Computed values

* CdAlSbS (space group No. 29), carriers: holes: HSE06 with spin-orbit coupling where it matters, at 300 K HSE06 hole DOS mass 1.13 m_e